DFT results

tetragonal TiMnFe$_{2}$Ir$_{2}$Al$_{2}$ [P$\bar{4}$m2] / SevenNet-l3i5 (machine-learned potential) / C$_{44}$ 107.0 GPa / VRH Poisson's ratio 0.360 / longitudinal sound speed in the polycrystalline material 5.738 km/s / v$_{t}$ (polycrystal) 2.686 km/s / Debye temperature Θ$_{D}$ from the average sound velocity 382.7 K
Rh2NiAl4 [R-3m] / PET-OMat-S (machine-learned potential) / C$_{44}$ 59.44 GPa / VRH Poisson's ratio 0.309 / longitudinal sound speed in the polycrystalline material 6.204 km/s / v$_{t}$ (polycrystal) 3.261 km/s / Debye temperature Θ$_{D}$ from the average sound velocity 446.0 K
tetragonal ordered Cs$_{0.5}$K$_{0.5}$MgSb$_{0.75}$As$_{0.25}$ [I4mm] / PET-OMAD-S (machine-learned potential) / C$_{44}$ 8.80 GPa / VRH Poisson's ratio 0.244 / longitudinal sound speed in the polycrystalline material 3.132 km/s / v$_{t}$ (polycrystal) 1.824 km/s / Debye temperature Θ$_{D}$ from the average sound velocity 189.0 K
tetragonal FeRh$_{4}$Zn$_{2}$Sn [P4/mmm] / PBEsol / C$_{44}$ 114.3 GPa / VRH Poisson's ratio 0.312 / longitudinal sound speed in the polycrystalline material 5.501 km/s / v$_{t}$ (polycrystal) 2.874 km/s / Debye temperature Θ$_{D}$ from the average sound velocity 398.4 K
ZrMnPd6 [P4/mmm], on the lattice of TaMnPd6 / MACE-MPA-0 (machine-learned potential) / C$_{44}$ 103.9 GPa / VRH Poisson's ratio 0.312 / longitudinal sound speed in the polycrystalline material 5.207 km/s / v$_{t}$ (polycrystal) 2.719 km/s / Debye temperature Θ$_{D}$ from the average sound velocity 363.4 K
tetragonal NbPt$_{6}$Sn [P4/mmm] / PET-OMat-S (machine-learned potential) / C$_{44}$ 54.04 GPa / VRH Poisson's ratio 0.363 / longitudinal sound speed in the polycrystalline material 4.064 km/s / v$_{t}$ (polycrystal) 1.887 km/s / Debye temperature Θ$_{D}$ from the average sound velocity 248.9 K
rhombohedral InAl$_{4}$N$_{2}$As$_{3}$ [R3m] / SevenNet-0 (machine-learned potential) / C$_{44}$ 26.27 GPa / VRH Poisson's ratio 0.347 / Vickers hardness (empirical model) 3.835 GPa / longitudinal sound speed in the polycrystalline material 5.080 km/s / v$_{t}$ (polycrystal) 2.456 km/s / Debye temperature Θ$_{D}$ from the average sound velocity 309.3 K
trigonal Rb$_{2}$ReF$_{6}$ [P$\bar{3}$m1] / SevenNet-0+D3(BJ) (machine-learned potential) / C$_{44}$ 9.54 GPa / VRH Poisson's ratio 0.330 / longitudinal sound speed in the polycrystalline material 2.771 km/s / v$_{t}$ (polycrystal) 1.396 km/s / Debye temperature Θ$_{D}$ from the average sound velocity 181.6 K
LiZrRhSi [F-43m] / HSEsol / C$_{44}$ 112.0 GPa / VRH Poisson's ratio 0.280 / longitudinal sound speed in the polycrystalline material 6.504 km/s / v$_{t}$ (polycrystal) 3.594 km/s / Debye temperature Θ$_{D}$ from the average sound velocity 492.8 K
zircon LuVO$_{4}$ / PET-MAD-S 1.6+D3(BJ) (machine-learned potential) / C$_{44}$ 50.56 GPa / VRH Poisson's ratio 0.328 / longitudinal sound speed in the polycrystalline material 5.812 km/s / v$_{t}$ (polycrystal) 2.944 km/s / Debye temperature Θ$_{D}$ from the average sound velocity 421.8 K
PrTeCl [P4/nmm] / PBEsol / C$_{44}$ 28.83 GPa / maximum spin magnetic moment on a single atom 1.963 μB / VRH Poisson's ratio 0.283 / longitudinal sound speed in the polycrystalline material 3.977 km/s / v$_{t}$ (polycrystal) 2.188 km/s / Debye temperature Θ$_{D}$ from the average sound velocity 244.6 K
LiAg2SbCl6 [R3] / PET-MAD-S 1.6 (machine-learned potential) / C$_{44}$ 8.84 GPa / VRH Poisson's ratio 0.387 / longitudinal sound speed in the polycrystalline material 3.207 km/s / v$_{t}$ (polycrystal) 1.378 km/s / Debye temperature Θ$_{D}$ from the average sound velocity 160.8 K